Simulation summary

| Formula | Symmetry | Method | Calculated density [g/cm3] | Formation energy ΔE_cp relative to the most competing phases [meV/atom] | measured |
|---|---|---|---|---|---|
| Ho2S3 | R-3c | DFT (r2SCAN) | 5.69 | 18 | Ho2S3 (monoclinic, P21/m): density 5.92 g/cm³ |